Ni [Fm-3m, no. 225], free-standing (110) slab, 0.73 nm thick,, 6 atomic layers, 300 K, current along [1-10]
functional: RPBE on rescaled PBEsol geometries
remark: not checked against measurements
width-normalized ballistic conductance at ΔE_F = -0.2 eV: 13.6 G₀/nm
width-normalized ballistic conductance at ΔE_F = -0.1 eV: 14.0 G₀/nm
width-normalized ballistic conductance at ΔE_F = +0.1 eV: 14.6 G₀/nm
width-normalized ballistic conductance at ΔE_F = +0.2 eV: 14.5 G₀/nm

Al3Ir [P6_3/mmc, no. 194], free-standing (11-20) slab, 0.21 nm thick,, 1 atomic layer, 300 K, current along [1-100]
functional: RPBE on rescaled r²SCAN geometries
remark: not checked against measurements; partly reconstructed from the ideal cut
width-normalized ballistic conductance at ΔE_F = -0.2 eV: 1.89 G₀/nm
width-normalized ballistic conductance at ΔE_F = -0.1 eV: 2.79 G₀/nm
width-normalized ballistic conductance at ΔE_F = +0.1 eV: 2.00 G₀/nm
width-normalized ballistic conductance at ΔE_F = +0.2 eV: 1.90 G₀/nm

Os2Al3 [I4/mmm], free-standing 1.88 nm thick (101) film, 31 atomic layers, both faces Al-terminated and cut 0.59 Å above the next Al layer, 300 K, current along [1-1-1]
functional: PBEsol + non-self-consistent spin-orbit coupling on rescaled r²SCAN geometries
remark: not checked against measurements; functionals differ widely on its moments; run without spin, though it may be magnetic
ballistic conductance per unit width G/W: 4.59 G₀/nm
Sharvin conductance per unit cross section G_Sh/A: 0.189 ×10¹⁵ S/m²
bulk-normalized ballistic conductance per area: 0.656
σ/σ_bulk in the constant relaxation time approximation with τ = τ_bulk: 0.429

TaP [I4_1md, no. 109], free-standing (001) slab, 1.14 nm thick,, 8 atomic layers, unlike faces with the top one Ta-terminated, with 9 O atoms/nm² adsorbed in an ordered layer on the top face, 300 K, current along the less conductive in-plane <100> axis
functional: PBEsol + non-self-consistent spin-orbit coupling on rescaled r²SCAN geometries
remark: not checked against measurements
ballistic conductance per unit width G/W: 4.31 G₀/nm
Sharvin conductance per unit cross section G_Sh/A: 0.295 ×10¹⁵ S/m²
bulk-normalized ballistic conductance per area: 8.25
σ/σ_bulk in the constant relaxation time approximation with τ = τ_bulk: 9.40

Ti [P6_3/mmc, no. 194], free-standing (0001) slab, 1.16 nm thick,, 5 atomic layers, 300 K, current along [1-100]
functional: PBEsol on rescaled r²SCAN geometries
remark: not checked against measurements; functionals differ widely on its moments
width-normalized ballistic conductance at ΔE_F = -0.2 eV: 14.7 G₀/nm
width-normalized ballistic conductance at ΔE_F = -0.1 eV: 14.0 G₀/nm
width-normalized ballistic conductance at ΔE_F = +0.1 eV: 15.6 G₀/nm
width-normalized ballistic conductance at ΔE_F = +0.2 eV: 15.6 G₀/nm

TiSi2 [Fddd, no. 70], free-standing (001) slab, 1.07 nm thick,, with a the shortest axis and c the longest, 5 atomic layers, with 5.1 Cl atoms/nm² adsorbed in an ordered layer on the top face, 300 K, current along [100]
functional: r2SCAN
remark: not checked against measurements
ballistic conductance per unit width G/W: 5.25 G₀/nm
Sharvin conductance per unit cross section G_Sh/A: 0.382 ×10¹⁵ S/m²
bulk-normalized ballistic conductance per area: 0.570
σ/σ_bulk in the constant relaxation time approximation with τ = τ_bulk: 0.386

NbP [I41md], free-standing 0.67 nm thick (100) film, 4 atomic layers, with 2.6 F atoms/nm² adsorbed in an ordered layer on the top face, 300 K, current along [001]
functional: PBEsol + non-self-consistent spin-orbit coupling on rescaled r²SCAN geometries
remark: not checked against measurements
ballistic conductance per unit width G/W: 2.21 G₀/nm
Sharvin conductance per unit cross section G_Sh/A: 0.258 ×10¹⁵ S/m²
bulk-normalized ballistic conductance per area: 10.4
σ/σ_bulk in the constant relaxation time approximation with τ = τ_bulk: 9.18
G_bal/G_bal,clean along the same crystal direction: 0.964

WC [P-6m2], free-standing 3.06 nm thick (11-20) film, 21 atomic layers, 300 K, current along [0001]
functional: PBEsol + non-self-consistent spin-orbit coupling on rescaled r²SCAN geometries
remark: not checked against measurements; functionals differ widely on its moments
ballistic conductance per unit width G/W: 12.3 G₀/nm
Sharvin conductance per unit cross section G_Sh/A: 0.312 ×10¹⁵ S/m²
bulk-normalized ballistic conductance per area: 1.30
σ/σ_bulk in the constant relaxation time approximation with τ = τ_bulk: 0.942

TaN [Fm-3m], free-standing 0.66 nm thick (100) film, 3 atomic layers, 300 K, current along [011]
functional: RPBE on rescaled r²SCAN geometries
remark: not checked against measurements
width-normalized ballistic conductance at ΔE_F = -0.2 eV: 12.6 G₀/nm
width-normalized ballistic conductance at ΔE_F = -0.1 eV: 14.2 G₀/nm
width-normalized ballistic conductance at ΔE_F = +0.1 eV: 14.6 G₀/nm
width-normalized ballistic conductance at ΔE_F = +0.2 eV: 13.9 G₀/nm

TaAs [I4_1md, no. 109], free-standing (001) slab, 2.93 nm thick,, 20 atomic layers, unlike faces with the top one Ta-terminated, 300 K, current along the more conductive in-plane <100> axis
functional: RPBE on rescaled r²SCAN geometries
remark: not checked against measurements
width-normalized ballistic conductance at ΔE_F = -0.2 eV: 11.7 G₀/nm
width-normalized ballistic conductance at ΔE_F = -0.1 eV: 10.6 G₀/nm
width-normalized ballistic conductance at ΔE_F = +0.1 eV: 5.80 G₀/nm
width-normalized ballistic conductance at ΔE_F = +0.2 eV: 5.69 G₀/nm

Au [Fm-3m, no. 225], free-standing (111) slab, 0.71 nm thick,, 3 atomic layers, with 6.8 H atoms/nm² adsorbed in an ordered layer on the top face, 300 K, current along [1-21]
functional: RPBE on rescaled r²SCAN geometries
remark: not checked against measurements
width-normalized ballistic conductance at ΔE_F = -0.2 eV: 6.62 G₀/nm
width-normalized ballistic conductance at ΔE_F = -0.1 eV: 7.01 G₀/nm
width-normalized ballistic conductance at ΔE_F = +0.1 eV: 5.89 G₀/nm
width-normalized ballistic conductance at ΔE_F = +0.2 eV: 5.89 G₀/nm

Ta2Si [I4/mcm, no. 140], free-standing (110) slab, 1.6 nm thick,, 15 atomic layers, both faces Ta-terminated and cut 0.75 Å above the next Si layer, 300 K, current along [1-1-1]
functional: PBEsol + non-self-consistent spin-orbit coupling on rescaled r²SCAN geometries
remark: not checked against measurements
ballistic conductance per unit width G/W: 9.55 G₀/nm
Sharvin conductance per unit cross section G_Sh/A: 0.465 ×10¹⁵ S/m²
bulk-normalized ballistic conductance per area: 1.58
σ/σ_bulk in the constant relaxation time approximation with τ = τ_bulk: 1.12

Os [P6_3/mmc, no. 194], free-standing (0001) slab, 1.08 nm thick,, 5 atomic layers, with 7.7 F atoms/nm² adsorbed in an ordered layer on the top face, 300 K, current along [1-100]
functional: PBEsol + non-self-consistent spin-orbit coupling on rescaled r²SCAN geometries
remark: not checked against measurements
ballistic conductance per unit width G/W: 17.1 G₀/nm
Sharvin conductance per unit cross section G_Sh/A: 1.23 ×10¹⁵ S/m²
bulk-normalized ballistic conductance per area: 1.13
σ/σ_bulk in the constant relaxation time approximation with τ = τ_bulk: 0.772
G_bal/G_bal,clean along the same crystal direction: 0.816

NbAs [I4_1md, no. 109], free-standing (001) slab, 2.95 nm thick,, 20 atomic layers, unlike faces with the top one Nb-terminated, with 8.3 F atoms/nm² adsorbed in an ordered layer on the top face, 300 K, current along the less conductive in-plane <100> axis
functional: RPBE on rescaled r²SCAN geometries
remark: not checked against measurements
width-normalized ballistic conductance at ΔE_F = -0.2 eV: 10.0 G₀/nm
width-normalized ballistic conductance at ΔE_F = -0.1 eV: 7.56 G₀/nm
width-normalized ballistic conductance at ΔE_F = +0.1 eV: 4.60 G₀/nm
width-normalized ballistic conductance at ΔE_F = +0.2 eV: 5.25 G₀/nm

AuAl2 [Fm-3m, no. 225], free-standing (100) slab, 0.5 nm thick,, 3 atomic layers, both faces Al-terminated, 300 K, current along [001]
functional: r2SCAN
remark: not checked against measurements
width-normalized ballistic conductance at ΔE_F = -0.2 eV: 5.42 G₀/nm
width-normalized ballistic conductance at ΔE_F = -0.1 eV: 6.12 G₀/nm
width-normalized ballistic conductance at ΔE_F = +0.1 eV: 7.21 G₀/nm
width-normalized ballistic conductance at ΔE_F = +0.2 eV: 6.75 G₀/nm

Re [P63/mmc], free-standing 2.95 nm thick (10-11) film, 28 atomic layers, both faces Re-terminated and cut 0.35 Å above the next layer, 300 K, current along [1-210]
functional: PBEsol on rescaled r²SCAN geometries
remark: not checked against measurements
ballistic conductance per unit width G/W: 35.8 G₀/nm
Sharvin conductance per unit cross section G_Sh/A: 0.944 ×10¹⁵ S/m²
bulk-normalized ballistic conductance per area: 0.817
σ/σ_bulk in the constant relaxation time approximation with τ = τ_bulk: 0.610